r2SCAN+rVV10 run on a free-standing (011) film of 4 cation layers cut from polar orthorhombic (Pca21) ZrO2, polar axis c, with 3 H2O taken up on each face and 1 × (H⁺ taken off on the positive face and H⁺ added on the negative face) per 38 Å² cell (remark: not checked against measurements) finished: cation interlayer relaxation Δd_1,2 vs. bulk (counted from the P+ surface) = -10.6 %, cation interlayer relaxation Δd_2,3 vs. bulk (counted from the P+ surface) = 5.4 %, cation interlayer relaxation Δd_3,4 vs. bulk (counted from the P+ surface) = -5.5 %
r2SCAN+rVV10 run on a free-standing (011) film of 8 cation layers cut from monoclinic (P21/c) HfO2, with 3 NH3 taken up on each face per 37 Å² cell (remark: not checked against measurements; sensitive to the arrangement of H) finished: cation interlayer relaxation Δd_1,2 vs. bulk (counted from the higher-E_vac surface) = -2.9 %, cation interlayer relaxation Δd_2,3 vs. bulk (counted from the higher-E_vac surface) = 1.0 %, cation interlayer relaxation Δd_3,4 vs. bulk (counted from the higher-E_vac surface) = -0.3 %, cation interlayer relaxation Δd_4,5 vs. bulk (counted from the higher-E_vac surface) = 0.4 %, cation interlayer relaxation Δd_5,6 vs. bulk (counted from the higher-E_vac surface) = 0.0 %, cation interlayer relaxation Δd_6,7 vs. bulk (counted from the higher-E_vac surface) = 0.5 %
r2SCAN+rVV10 run on unsupported 6-cation-layer Hf₀.₅Zr₀.₅O₂ (001) slab cleaved from the antipolar Pbca phase, indexing cell: 10.0 × 5.2 × 5.1 Å, cation order: alternating Hf/Zr planes, H₂O coverage: 5 per 53 Å² cell on each face (remark: not checked against measurements) finished: percentage change from bulk in the separation of cation layers 1 and 2 (labelled from the surface inwards, mean of upper and lower faces) = 0.6 %, percentage change from bulk in the separation of cation layers 2 and 3 (labelled from the surface inwards, mean of upper and lower faces) = -0.1 %, percentage change from bulk in the separation of cation layers 3 and 4 (labelled from the surface inwards, mean of upper and lower faces) = 0.0 %